{"formula": "TiTaCu2Ge4", "sg": "P4mm", "case": "neutral Ta_Cu center, 32-atom supercell", "xc": "HSE06 hybrid DFT", "electronic DOS in a window of about ±0.4 eV centered on the Fermi energy [states/eV per atom]": 0.230}
{"formula": "Nb2Mn3Al", "sg": "P63/mmc", "xc": "DFT (PBEsol)", "incompressibility [GPa]": 220}
{"formula": "ScAlN2", "sg": "C2/m", "case": "C substituting for N (site 1 of 4), 1 in 16", "xc": "r2SCAN meta-GGA", "substitution energy [eV]": 4.34}
{"formula": "β-Sr2SiO4", "sg": "P21/c", "case": "In substituting for Si, 1 in 4", "xc": "DFT (PBEsol)", "substitution energy [eV]": 7.91}
{"formula": "Nb2In5", "sg": "P4/mbm", "case": "(100) surface, film 10.0 angstroms in thickness", "xc": "HSE12s+SOC", "remark": "doubtful: it includes the strain energy of another functional's geometry", "surface energy σ [J/m²]": 1.43}
{"formula": "CaMgPO4F", "sg": "C2/c", "case": "neutral Vac_Ca center, 32-atom supercell", "xc": "DFT (PBEsol)", "cell spin magnetic moment [Bohr magnetons]": 2, "largest atomic spin magnetic moment [Bohr magnetons]": 0.196}
{"formula": "Hf2Zr2S7Se", "sg": "P3m1", "case": "P substituting for S (site 1 of 7), 1 in 28", "xc": "DFT-LDA", "remark": "doubtful: it includes the strain energy of another functional's geometry", "substitution energy [eV]": 2.58}
{"formula": "Ba3Au4Al4", "sg": "I-42m", "case": "neutral Al_i center, 33-atom simulation cell, with respect to the elemental phases", "xc": "r2SCAN meta-GGA", "energy of formation [eV]": 1.29}
{"formula": "TiNbAl2", "sg": "I-4m2", "xc": "HSE06 hybrid DFT", "electronic DOS in a window of about ±0.4 eV centered on the Fermi energy [states/eV per atom]": 0.480}
{"formula": "Hg3ZnSe2Te2", "sg": "R3m", "case": "(11-20) surface, film 8.8 angstroms in thickness", "xc": "r2SCAN meta-GGA", "surface energy σ [J/m²]": 0.10}
{"formula": "TaCoNiAl", "sg": "F-43m", "case": "Nb substituting for Ta, 1 in 8", "xc": "r2SCAN meta-GGA", "remark": "doubtful: it includes the strain energy of another functional's geometry", "substitution energy [eV]": -1.17}
{"formula": "CoPt4Ni4", "sg": "I4/mmm", "xc": "PBEsol+DMFT", "largest long-lived d-shell local moment in the paramagnetic state [Bohr magnetons]": 1.344, "largest instantaneous d-shell moment m_inst [Bohr magnetons]": 1.806, "effective mass enhancement": 2.200}